First-principles data

formula & symmetry & system & method & remark & result & lab value \\
\hline
germanium oxide & Cc & - & PW91 & - & calculated band gap 3.34 eV & GeO2 (rutile, P42/mnm): band gap 4.68 eV \\
ordered Cd0.6Hg0.2Zn0.2S & Cm & - & Stillinger-Weber (force field) & - & volume 23.8 Å³ per atom & - \\
K6ZnTe4 & P63mc & (0001) in-plane biaxial strain of +2% & AM05 & - & calculated smallest direct gap 1.696 eV & - \\
MgZn5O6 & Cm & uniaxial strain ε = -3% along [100] & DFT (PBE) & - & hole mass (harmonic mean over directions) 0.617 m_e & - \\
Sr2Zn3As2O2 & I4/mmm & - & DFT (PBE) & - & calculated band gap 0.70 eV & - \\
Hf2ZrSiO8 & Pmm2 & - & DFT (PBE) & - & density 7.672 g/cm³; mean distance to the nearest neighbour 1.983 Å; lattice constant a 3.479 Å; lattice constant b 3.502 Å; lattice constant c 10.74 Å; mean distance from the Si site to its 4 nearest neighbours 1.910 Å & - \\
AgScTe2 & P4/mmm & at 1 GPa & PET-OMat-S (machine-learned potential) & - & enthalpy relative to the P-4m2 structure -46.69 meV/atom & - \\
HfTa3C2N2 & P3m1 & - & SevenNet-l3i5 (machine-learned potential) & - & formation energy -0.64 eV per atom & - \\
FePd3 & Pm-3m & keeping the FeNi3 lattice & r2SCAN meta-GGA & - & density of states at the Fermi level 0.540 states/eV per atom; mean Fermi velocity 4.057 10⁵ m/s; spin polarisation near the Fermi level -48.09 %; largest spin moment on one atom 3.162 μB & unstrained FePd3 (Cu3Au type, Pm-3m): ordered moment 2.7 μB (for Fe) \\
TiBiSc2O6 & R32 & - & DFT (PBE) & - & volume 12.8 Å³ per atom & - \\
Sc2AlGa3N6 & Cm & at 6 GPa & DFT (PBE) & - & lattice constant a 9.487 Å; lattice constant b 4.372 Å; lattice constant c 6.051 Å; density 5.729 g/cm³; mean distance to the nearest neighbour 2.077 Å; shortest distance from N to its first shell of neighbours 2.027 Å & - \\
germanium & - & sheet & GFN1-xTB (tight binding) & without LO-TO splitting & highest zone-center phonon frequency 324 cm⁻¹ & - \\